First-principles data

Compound, Symmetry, System, lab value, Method, Remark, Specific surface energy [J m-2]
AlB2-type uranium diboride, -, "(10-11) slab, 11.0-Å-thick slab", -, HSE06, doubtful: it includes the strain energy of another functional's geometry, 2.82
Pd2Mo, Cmcm, "(110) slab, 8.3-Å-thick slab", -, LDA, doubtful: it includes the strain energy of another functional's geometry, 3.10
BaCuBiTe3, P21/m, "(010) surface, 4.4 Å film", -, r2SCAN, -, 0.31
Pd5V4, I4/mmm, "(001) slab, 3.7-Å-thick slab", -, r2SCAN+SOC, doubtful: it includes the strain energy of another functional's geometry, 1.95
Co2CsP2, I4/mmm, "(100) slab, 12.7-Å-thick slab", -, PBEsol, -, 1.16
FeCoAl2, Fm-3m, "(110) surface, 6.0 Å film", -, PBEsol, -, 2.53
Cu8Ti, I4/mmm, "(100) slab, 7.7-Å-thick slab", -, PET-OMAD-S (machine-learned potential), -, 1.84
Ag4AuPd, C2/m, "(010) slab, 8.1-Å-thick slab", -, LDA, doubtful: it includes the strain energy of another functional's geometry, 1.55
WVNb2C3, R3m, "(11-20) slab, 7.7-Å-thick slab", -, optB88-vdW, doubtful: it includes the strain energy of another functional's geometry, 3.07
Ni3Pd, R-3m, "(10-10) slab, 5.9-Å-thick slab", -, r2SCAN, -, 1.95
YNiSiN, P4/nmm, "(100) surface, 9.0 Å film", -, MACE-MPA-0 (machine-learned potential), -, 1.59
CuPd2Ta, I4/mmm, "(100) slab, 3.8-Å-thick slab", -, EAM (force field), -, 1.76
SnZn3Y4, R-3m, "(10-10) slab, 4.4-Å-thick slab", -, WC, doubtful: it includes the strain energy of another functional's geometry, 1.41
Pd3La3Ge, Imm2, "(010) slab, 10.8-Å-thick slab", -, SOGGA, doubtful: it includes the strain energy of another functional's geometry, 1.19
MoFe2Pt3, P4/mmm, "(110) surface, 3.8 Å film", -, EAM (force field), -, 2.55
InCrO3, Pnma, "(001) surface, 7.7 Å film", -, PBEsol+SOC, not the ground state; doubtful: it includes the strain energy of another functional's geometry, 1.55
V7Co6, R-3m, "(10-11) surface, 8.0 Å film", -, MACE-MPA-0 (machine-learned potential), -, 2.63
Pt8Mo, I4/mmm, "(110) slab, 11.8-Å-thick slab", -, MEAM (force field), -, 2.15
Al2Fe3, Fdd2, "(100) slab, 4.3-Å-thick slab", -, CHGNet 0.3.0 (machine-learned potential), doubtful: the cell's symmetry or starting geometry may have kept it from a lower structure, 1.21
CrTl2NaCl6, P-3m1, "(11-20) slab, 13.8-Å-thick slab", -, r2SCAN, -, 0.13
Al3Cu4, R3m, "(11-20) slab, 4.1-Å-thick slab", -, PBEsol, -, 1.46
Mn4HfAs2, P42/mnm, "(001) slab, 9.4-Å-thick slab", -, MACE-MPA-0 (machine-learned potential), -, 1.53
CdCs2AsH, P21/m, "(100) slab, 7.2-Å-thick slab", -, r2SCAN, -, 0.10
Al3Cu2CoZrSc2, Amm2, "(010) slab, 11.3-Å-thick slab", -, r2SCAN, -, 1.62
CaSe2O5, C2/c, "(001) surface, 13.4 Å film", -, r2SCAN+D3(BJ), -, 0.36
aluminum oxide, P21/c, "(010) slab, 6.0-Å-thick slab", Al2O3 (phase not stated): mean surface energy = 0.905 J/m² (face), r2SCAN, -, 1.17
Al5Ni2Ti, I4/mmm, "(100) slab, 5.9-Å-thick slab", -, SG4, doubtful: it includes the strain energy of another functional's geometry, 2.01
CoNi2Cu2Al5, P4mm, "(110) surface, 8.2 Å film", -, LDA, doubtful: it includes the strain energy of another functional's geometry, 1.89
defect wurtzite HC2N3, -, "(110) slab, 7.7-Å-thick slab", -, PET-MAD-S 1.6 (machine-learned potential), -, 0.37
MoZr2B6, P6/mmm, "(10-10) slab, 9.3-Å-thick slab", -, HSE06, doubtful: it includes the strain energy of another functional's geometry, 2.89
NiCo2Fe3, P3m1, "(11-20) slab, 3.7-Å-thick slab", -, HSE06, not the ground state; doubtful: it includes the strain energy of another functional's geometry, 1.77
ZrCa2O4, Pbam, "(010) slab, 4.9-Å-thick slab", -, WC, doubtful: it includes the strain energy of another functional's geometry, 1.34